Simulation summary

We ran DFT (PBEsol) on PtNi2GeSi2 in Pmm2 (at 8 GPa) and found that its electronic DOS in a window of about ±0.4 eV centered on the Fermi energy is 0.258 states/eV per atom.
We ran DFT (PBEsol) on monoclinic Cu2TiZr in Cm, #8 (under uniaxial strain of +1% in the [001] direction, other dimensions fixed) and found that its electronic DOS in a window of about ±0.4 eV centered on the Fermi energy is 1.107 states/eV per atom, its spin polarisation in the vicinity of the Fermi level is 0.21 %, its maximum spin magnetic moment on a single atom is 0.213 Bohr magnetons, its ΔE vs. the undeformed cell is 0.707 meV atom⁻¹ and its uniaxial tensile stress (negative in compression) is 1.724 GPa.
When rhombohedral Cr7W6 in R-3m, #166 (+1.5% (0001) biaxial strain, out-of-plane dimension fixed) is calculated with DFT (PBE) (remark: doubtful: the average over energy may be far from the value at the Fermi level itself, and can even change the other way), the electronic DOS in a window of about ±0.4 eV centered on the Fermi energy is 1.100 states/eV per atom.
We ran DFT (r2SCAN) on cubic NbHf3S8 in Pm-3m, #221 (pressure: 4.5 GPa) (remark: doubtful: the average over energy may be far from the value at the Fermi level itself, and can even change the other way) and found that its electronic DOS in a window of about ±0.4 eV centered on the Fermi energy is 0.432 states/eV per atom.
When orthorhombic Ni3CoSi8 in Pmmm, #47 is calculated with WC (remark: doubtful: the k-mesh, or the interpolation on it, may be too coarse), the electronic DOS in a window of about ±0.4 eV centered on the Fermi energy is 0.191 states/eV per atom.
We ran DFT (PBE) on MgCd2Sn3O6 in P3m1 (on the lattice of MgCd2Zn3O6) and found that its electronic DOS in a window of about ±0.4 eV centered on the Fermi energy is 0.211 states/eV per atom.
When WReS2Se2 in Pm (+1.5% biaxial strain in the (001) plane) is calculated with DFT-LDA, the electronic DOS in a window of about ±0.4 eV centered on the Fermi energy is 0.405 states/eV per atom, the ΔE vs. the undeformed cell is 4.496 meV atom⁻¹ and the avg. in-plane stress (+ = tension) is 2.563 GPa.
We ran DFT (PBEsol) on monoclinic Ni7IrSi8 in Cm, #8 and found that its electronic DOS in a window of about ±0.4 eV centered on the Fermi energy is 0.265 states/eV per atom.
When tetragonal Nb3Hf5C8 in P4/mmm, #123 (under biaxial strain of -0.75% in the (100) plane) is calculated with DFT (PBEsol), the electronic DOS in a window of about ±0.4 eV centered on the Fermi energy is 0.246 states/eV per atom, the ΔE vs. the undeformed cell is 2.602 meV atom⁻¹ and the avg. in-plane stress (+ = tension) is -4.630 GPa.
When monoclinic TiTa5C6 in C2/m, #12 (under biaxial strain of -1.5% in the (001) plane) is calculated with DFT (r2SCAN), the electronic DOS in a window of about ±0.4 eV centered on the Fermi energy is 0.298 states/eV per atom, the ΔE vs. the undeformed cell is 10.57 meV atom⁻¹ and the avg. in-plane stress (+ = tension) is -10.33 GPa.
We ran RPBE on HfWVC3 in P3m1 and found that its electronic DOS in a window of about ±0.4 eV centered on the Fermi energy is 0.452 states/eV per atom.
We ran DFT (PBE) on monoclinic TiV2HfSi8 in Cm, #8 (lattice fixed to that of HfZr2TiSi8) and found that its electronic DOS in a window of about ±0.4 eV centered on the Fermi energy is 0.543 states/eV per atom.
When HfTaNb2N4 in P3m1 (P3m1 order with 10% unlike pairs) is calculated with PBE+rVV10L (remark: doubtful: the average over energy may be far from the value at the Fermi level itself, and can even change the other way), the electronic DOS in a window of about ±0.4 eV centered on the Fermi energy is 0.261 states/eV per atom.
When SbB7P8 in Pmm2 is calculated with TPSS, the electronic DOS in a window of about ±0.4 eV centered on the Fermi energy is 0.232 states/eV per atom.
We ran DFT (PBEsol) on Fe3Co2Pt in P4/mmm (-0.75% biaxial strain in the (001) plane) and found that its electronic DOS in a window of about ±0.4 eV centered on the Fermi energy is 1.020 states/eV per atom, its spin polarisation in the vicinity of the Fermi level is -46.42 %, its maximum spin magnetic moment on a single atom is 2.710 Bohr magnetons and its avg. in-plane stress (+ = tension) is -0.651 GPa.
When monoclinic NiPtCoFe in Pm, #6 (-0.75% [100] uniaxial strain) is calculated with DFT (r2SCAN), the electronic DOS in a window of about ±0.4 eV centered on the Fermi energy is 0.779 states/eV per atom, the spin polarisation in the vicinity of the Fermi level is -60.21 % and the maximum spin magnetic moment on a single atom is 3.056 Bohr magnetons.